First-principles data

DFT-r2SCAN run on Ge0.927C0.073 [#227], random substitutional alloy finished: atomic volume = 21.1 Å^3/atom